DFT results

At the DFT-r2SCAN level, an O atom (neighbours Zn at 1.98 Å (which has 4 O), Zn at 2.04 Å (3 O), Zn at 2.06 Å (4 O), Zn at 2.09 Å (4 O); 3.1 Å from the defect) at an O vacancy holding one H (charge 0; as H on metal; the missing O was bonded to 2 Ga and 1 Zn; nearest metals Ga at 1.9 Å, Ga at 2.0 Å, Ga at 2.5 Å, Zn at 2.5 Å and Zn at 3.1 Å) in amorphous Ga-Zn oxide (Ga:Zn = 1:5) (remark: a learned potential made the glass; this form is never the stable one in HSE06) shows a net s spin on the atom (in its PAW sphere) of 0.011 electrons and a net p spin on the atom (in its PAW sphere) of 0.134 electrons. At the LAK on r²SCAN geometries level, an O atom (neighbours Ga at 1.82 Å (which has 4 O), Zn at 1.89 Å (4 O), In at 2.04 Å (3 O); 3.11 Å from the defect) at an O vacancy (charge +1; the missing O was bonded to 1 In, 1 Ga and 1 Zn; nearest metals In at 1.9 Å, Zn at 2.0 Å, Ga at 2.6 Å, Ga at 3.7 Å and Ga at 3.9 Å) in amorphous In-Ga-Zn oxide (In:Ga:Zn = 1:2:1) (remark: a learned potential made the glass; this form is never the stable one in HSE06) shows a net s spin on the atom (in its PAW sphere) of 0.005 electrons and a net p spin on the atom (in its PAW sphere) of 0.057 electrons. According to DFT-r2SCAN, an In atom (neighbours O at 2.05, 2.10, 2.13, 2.15 and 2.27 Å; nearest metal In at 3.15 Å; 4.4 Å from the defect) at an O vacancy (charge +1; the missing O was bonded to 3 In; nearest metals In at 1.9 Å, In at 2.0 Å, In at 2.9 Å, In at 3.6 Å and In at 3.7 Å) in In2O3 in the amorphous state (remark: a learned potential made the glass; it may ionize in a larger cell; this form is never the stable one in HSE06) has a net s spin on the atom (in its PAW sphere) of 0.004 electrons, a net p spin on the atom (in its PAW sphere) of 0.003 electrons and a net d spin on the atom (in its PAW sphere) of 0.001 electrons. According to HSE06 on r²SCAN geometries, a Zn atom (neighbours O at 1.88, 1.96, 2.03 and 2.06 Å; nearest metal Zn at 2.80 Å; 2.29 Å from the defect) at an O vacancy (charge +1; the missing O was bonded to 1 Ga and 3 Zn; nearest metals Zn at 1.8 Å, Zn at 2.1 Å, Zn at 2.3 Å, Ga at 2.7 Å and Zn at 2.9 Å) in amorphous phase of In-Ga-Zn-O with 1:3:6 cation stoichiometry (remark: a learned potential made the glass; this form is never the stable one in HSE06) has a net s spin on the atom (in its PAW sphere) of -0.001 electrons, a net p spin on the atom (in its PAW sphere) of -0.001 electrons and a net d spin on the atom (in its PAW sphere) of 0.003 electrons. At the HSE06 on r²SCAN geometries level, a Zn atom (neighbours O at 1.92, 1.94 and 2.05 Å; nearest metal Ga at 2.70 Å; 2.34 Å from the defect) at an O vacancy (charge +1; the missing O was bonded to 1 In, 1 Ga and 1 Zn; nearest metals In at 2.3 Å, Zn at 2.3 Å, Ga at 2.6 Å, Zn at 3.2 Å and Ga at 3.6 Å) in amorphous In-Ga-Zn oxide (In:Ga:Zn = 1:3:2) (remark: a learned potential made the glass; it may ionize in a larger cell; this form is never the stable one in HSE06) shows a net s spin on the atom (in its PAW sphere) of 0.041 electrons, a net p spin on the atom (in its PAW sphere) of 0.030 electrons and a net d spin on the atom (in its PAW sphere) of 0.004 electrons. At the HSE06 on r²SCAN geometries level, an O atom (neighbours Zn at 1.97 Å (which has 5 O), Zn at 2.00 Å (4 O), In at 2.12 Å (5 O), Ga at 2.18 Å (5 O); 3.47 Å from the defect) at an O vacancy (charge +1; the missing O was bonded to 2 In, 1 Ga and 1 Zn; nearest metals Zn at 2.2 Å, In at 2.3 Å, In at 2.3 Å, Ga at 2.5 Å and Zn at 3.3 Å) in InGaZnO4 in the amorphous state (remark: a learned potential made the glass; the structure isn't a minimum in HSE06; it may ionize in a larger cell; this form is never the stable one in HSE06) shows a net s spin on the atom (in its PAW sphere) of 0.007 electrons and a net p spin on the atom (in its PAW sphere) of 0.054 electrons. According to HSE06 on r²SCAN geometries, an In atom (neighbours O at 2.08, 2.16, 2.18, 2.21, 2.28 and 2.31 Å; nearest metal Zn at 3.04 Å; 4.99 Å from the defect) at an O vacancy (charge +1; the missing O was bonded to 4 Zn; nearest metals Zn at 1.9 Å, Zn at 1.9 Å, Zn at 2.0 Å, Zn at 2.4 Å and Zn at 3.4 Å) in amorphous In-Zn mixed oxide with a molar In-to-Zn ratio of 1:2 (remark: a learned potential made the glass; it may ionize in a larger cell; this form is never the stable one in HSE06) has a net s spin on the atom (in its PAW sphere) of 0.003 electrons, a net p spin on the atom (in its PAW sphere) of 0.001 electrons and a net d spin on the atom (in its PAW sphere) of 0.001 electrons. According to HSE06 on r²SCAN geometries, an O atom (neighbours Zn at 1.88 Å (which has 3 O), In at 2.13 Å (5 O), In at 2.26 Å (6 O), In at 2.41 Å (5 O); 2.52 Å from the defect) at an O vacancy (charge +1; the missing O was bonded to 2 In and 2 Zn; nearest metals Zn at 1.8 Å, In at 2.1 Å, Zn at 2.2 Å, In at 2.9 Å and Zn at 3.0 Å) in amorphous In-Zn oxide (In:Zn = 1:3) (remark: a learned potential made the glass; it may ionize in a larger cell; this form is never the stable one in HSE06) has a net s spin on the atom (in its PAW sphere) of 0.006 electrons and a net p spin on the atom (in its PAW sphere) of 0.046 electrons. At the DFT-r2SCAN level, an H atom (neighbours Ga at 1.55 Å (which has 3 O); nearest O at 2.81 and 2.82 Å) at an O vacancy holding two H (charge +1; as two H on metals; the missing O was bonded to 1 In and 2 Ga; nearest metals Ga at 1.8 Å, In at 2.4 Å, In at 3.1 Å, Ga at 3.3 Å and Ga at 3.4 Å) in amorphous In-Ga mixed oxide with a molar In-to-Ga ratio of 1:2 (remark: a learned potential made the glass; this form is never the stable one in HSE06) shows a net s spin on the atom (in its PAW sphere) of 0.006 electrons. According to LAK on r²SCAN geometries, an O atom (neighbours Ga at 1.84 Å (which has 4 O), Ga at 1.87 Å (4 O), In at 2.16 Å (5 O); 2.34 Å from the defect) at interstitial H (charge 0; as H on metal; nearest metals Ga at 1.9 Å, Ga at 2.5 Å, In at 2.7 Å, Ga at 2.7 Å and In at 2.7 Å) in amorphous In-Ga oxide (In:Ga = 1:1) (remark: a learned potential made the glass; this form is never the stable one in HSE06) has a net s spin on the atom (in its PAW sphere) of 0.004 electrons and a net p spin on the atom (in its PAW sphere) of 0.057 electrons. According to HSE06 on r²SCAN geometries, an In atom (neighbours O at 2.13, 2.17, 2.25, 2.32 and 2.34 Å; nearest metal Ga at 3.08 Å; 2.16 Å from the defect) with the most spin in its sphere at an O vacancy (charge +1; the missing O was bonded to 1 In, 1 Ga and 1 Zn; nearest metals In at 2.2 Å, Ga at 2.5 Å, Zn at 2.6 Å, Zn at 2.7 Å and In at 3.4 Å) in amorphous phase of In-Ga-Zn-O with 3:2:1 cation stoichiometry (remark: a learned potential made the glass; it may ionize in a larger cell; this form is never the stable one in HSE06) has a net s spin on the atom (in its PAW sphere) of 0.138 electrons, a net p spin on the atom (in its PAW sphere) of 0.037 electrons and a net d spin on the atom (in its PAW sphere) of 0.003 electrons. According to LAK on r²SCAN geometries, a Zn atom (neighbours O at 1.88, 1.94 and 2.04 Å; H at 1.68 Å; nearest metal Zn at 2.76 Å; 1.68 Å from the defect) at an O vacancy holding one H (charge 0; as H on metal; the missing O was bonded to 2 Ga and 1 Zn; nearest metals Ga at 1.6 Å, Ga at 2.0 Å, Zn at 2.2 Å, Ga at 3.3 Å and Ga at 3.5 Å) in amorphous Ga-Zn mixed oxide with a molar Ga-to-Zn ratio of 1:1 (remark: a learned potential made the glass; it may ionize in a larger cell; this form is never the stable one in HSE06) has a net s spin on the atom (in its PAW sphere) of 0.013 electrons, a net p spin on the atom (in its PAW sphere) of 0.018 electrons and a net d spin on the atom (in its PAW sphere) of 0.006 electrons.